First-principles data

We ran r²SCAN on a D019 SnFe3(0001) slab (P6_3/mmc, no. 194) and found that its surface formation energy is 1.5 J m-2.
We ran r²SCAN on a Be3CaO4(10-10) slab (P-62c, no. 190) (remark: perhaps lowered by a distortion) and found that its surface formation energy is 1.1 J m-2.
We ran r2SCAN+rVV10 on a ZnMg13Se14(0001) slab (P3m1, no. 156) (remark: may be polar) and found that its surface formation energy is 0.6 J m-2.
We ran r²SCAN on an In2CuLiTe4(102) slab (I-4, no. 82) and found that its surface formation energy is 0.4 J m-2.
When a Nb6Zr(02-21) slab (R-3, no. 148) is calculated with r²SCAN, the surface formation energy is 2.2 J m-2.
We ran r²SCAN on a ZnCo7B4(011) slab (Cmmm, no. 65) and found that its surface formation energy is 2.4 J m-2.
We ran r²SCAN on a CrY2O5(110) slab (Pnma, no. 62) and found that its surface formation energy is 1.0 J m-2.
We ran r²SCAN on the (212) surface of ScMnRh2 (P4/mmm) and found that its surface formation energy is 2.0 J m-2.
When a Bi7BaRb6O21(10-11) slab (R-3, no. 148) is calculated with r²SCAN, the surface formation energy is 0.7 J m-2.
We ran r2SCAN+rVV10 on a Zn3CdSe4(001) slab (P2_1, no. 4) and found that its surface formation energy is 0.5 J m-2.
We ran r2SCAN+rVV10 on a Cd2PI(101) slab (I-42d, no. 122) and found that its surface formation energy is 0.4 J m-2.
We ran r2SCAN+rVV10 on a Ga8Sr4Ge15(10-11) slab (R3, no. 146) (remark: may be polar) and found that its surface formation energy is 1.0 J m-2.
When a (120) slab of Nb3Ge (niobium-germanium) (P4_2/n, no. 86) is calculated with r²SCAN, the surface formation energy is 2.2 J m-2.
We ran r²SCAN on a CdCu2GeSeS3(001) slab (Cm, no. 8) (remark: may be polar) and found that its surface formation energy is 1.0 J m-2.
We ran r²SCAN on a Be2Si2As3P(101) slab (C2, no. 5) and found that its surface formation energy is 1.1 J m-2.
When a B6TeO12(0001) slab (R-3, no. 148) is calculated with r²SCAN, the surface formation energy is 0.2 J m-2.
When a hexagonal C40 titanium disilicide(11-21) slab is calculated with r²SCAN, the surface formation energy is 1.8 J m-2.
We ran r²SCAN on a Sc7Se6S(12-32) slab (R-3, no. 148) and found that its surface formation energy is 0.6 J m-2.
We ran r²SCAN on an AuSi2P3(010) slab (Imm2, no. 44) and found that its surface formation energy is 0.6 J m-2.
When a Ga3InAs4(001) slab (I-42m, no. 121) is calculated with r²SCAN, the surface formation energy is 0.9 J m-2.
We ran r2SCAN+rVV10 on a SnAl3KP4(11-22) slab (P3m1, no. 156) (remark: may be polar) and found that its surface formation energy is 1.0 J m-2.
When a Ta3C(013) slab (Immm, no. 71) is calculated with r2SCAN+rVV10, the surface formation energy is 3.0 J m-2.
We ran r²SCAN on a Fe4Mn7V5(100) slab (P-43m, no. 215) and found that its surface formation energy is 1.9 J m-2.
We ran r²SCAN on a Pd3NiO8(20-1) slab (C2/m, no. 12) (non-spin-polarized) and found that its surface formation energy is 1.6 J m-2.